{"compound": "FePS", "space_group": "P21/c", "system": "temperature: 300, grain: 50", "method": "Boltzmann equation in PET-OMat (on a structure that the potential relaxed and DFT didn't)", "thermal-conductivity-weighted median phonon mean free path at 300 K from the BTE with a machine-learning interatomic potential [nm]": 67.4, "κ_l,avg (grain size 50 nm, 300 K, MLIP-BTE) [W/m-K]": 22.9}
{"compound": "SiI2", "space_group": "P-3m1", "method": "r2SCAN+rVV10", "ΔH_f [eV/atom]": -0.04}